Calculated properties

Task: estimate the rev-vdW-DF2 result for the reaction Rh(CH2CHCHCH2)(Cp)* → Rh(CH2CHCCH2)(Cp)* + H* on Rh(111) precovered with 1.9 (Cp) per nm² (supercell area of 1.57 nm²) (remark: DFT didn't follow the whole path).
Answer: r(C···H) of the scissile bond in the transition structure 1.53 angstrom, abs(ν$_{imag}$) at the TS, rigid slab 818 cm-1, net Bader charge of the adsorbate at the transition state -0.45 e and ΔZPE‡ (forward) -0.18 eV

Q: What does rev-vdW-DF2 give for the reaction Ir(MeCp)(chd)* → Ir(cyclo[C(CH2)CHCHCHCH])(chd)* + H* on Ir(211) precovered with 7.7 O per nm² (1.82 nm² cell, chd: 1,3-cyclohexadiene)?
A: The r(C···H) of the scissile bond in the transition structure is 1.47 angstrom, the abs(ν$_{imag}$) at the TS, rigid slab is 679 cm-1, the net Bader charge of the adsorbate at the transition state is 0.52 e and the ΔZPE‡ (forward) is -0.14 eV.